Simulation summary

* Ga2Al2GeO8 [C2/m]: DFT-PBEsol S-wave velocity of the polycrystalline material 4.312 km/s, Debye temperature (elastic) 656.2 K
* monoclinic Cd₆TeSSe₄ [Cm]: MACE-MPA-0 (machine-learned potential) S-wave velocity of the polycrystalline material 1.615 km/s, Debye temperature (elastic) 172.8 K
* tetragonal Cd₂TeSe [P4̄m2]: optB88-vdW S-wave velocity of the polycrystalline material 1.521 km/s, Debye temperature (elastic) 158.7 K
* orthorhombic Al₄P₂AsSb [Pmm2]: GFN1-xTB (tight binding) S-wave velocity of the polycrystalline material 2.869 km/s, Debye temperature (elastic) 340.4 K
* monoclinic Mg₂SiGeO₆ [Cm]: rigid-ion Morse (force field) S-wave velocity of the polycrystalline material 4.316 km/s, Debye temperature (elastic) 649.9 K
* monoclinic Be₆Te₅Se [Cm]: PET-OMat-S (machine-learned potential) S-wave velocity of the polycrystalline material 2.902 km/s, Debye temperature (elastic) 341.9 K
* trigonal Sc₂NiAl₃ [P3̄m1]: DFT-PBEsol S-wave velocity of the polycrystalline material 3.040 km/s, Debye temperature (elastic) 400.6 K
* Mg2Cd2ZnHg3Te8 [Cm]: PET-MAD-S 1.6 (machine-learned potential) S-wave velocity of the polycrystalline material 1.506 km/s, Debye temperature (elastic) 155.5 K
* Cd5HgS3TeSe2 [Pm]: PET-OMAD-S+D3(BJ) (machine-learned potential) S-wave velocity of the polycrystalline material 1.539 km/s, Debye temperature (elastic) 173.7 K
* orthorhombic Pd₃PtS₄ [Fmmm]: DFT-PBEsol S-wave velocity of the polycrystalline material 1.790 km/s, Debye temperature (elastic) 229.0 K
* cubic Sc₄As₃P [Pm3̄m]: DFT-PBEsol S-wave velocity of the polycrystalline material 3.571 km/s, Debye temperature (elastic) 438.9 K
* rhombohedral Sc₂InGaO₆ [R3]: DFT-PBEsol S-wave velocity of the polycrystalline material 3.704 km/s, Debye temperature (elastic) 549.3 K
* trigonal In₂AsSb [P3m1]: DFT-PBE (remark: doubtful: the k-mesh, or the interpolation on it, may be too coarse) S-wave velocity of the polycrystalline material 1.870 km/s, Debye temperature (elastic) 193.9 K
* cubic Yb₄Se₃S [Pm3̄m]: PET-OMat-S (machine-learned potential) S-wave velocity of the polycrystalline material 1.793 km/s, Debye temperature (elastic) 214.7 K
* triclinic Si₉Ge₃N₁₆ [P1]: PET-OMat-S (machine-learned potential) S-wave velocity of the polycrystalline material 5.680 km/s, Debye temperature (elastic) 840.3 K
* monoclinic NaLi₃H₈O₄Cl₄ [C2/m]: DFT-PBE S-wave velocity of the polycrystalline material 2.676 km/s, Debye temperature (elastic) 383.4 K